## tin on gallium's site with extra fluorine near the interface of amorphous SiO2 on amorphous InGaZnO4, model 2, at a depth of 2.5 Å in amorphous InGaZnO4 from interface 1
HISS results
remark: one site in one model; one charge is only metastable; includes a wider rearrangement of the stack; the same calculation in HSE06 missed its lab check
Fermi level above the amorphous InGaZnO4 VBM at which charge states +1 and 0 have equal formation energy: -1.60 eV

## O vacancy with added SH near the a-Al2O3/a-InGaZnO4 interface, at a depth of 0.2 Å in amorphous InGaZnO4 from interface 1
DFT-HSE06 results
remark: one site in one model; a metastable level; the passivant doesn't stay bonded at the defect; this method missed its lab check
Fermi level above the amorphous InGaZnO4 VBM at which charge states +2 and +1 have equal formation energy: 1.36 eV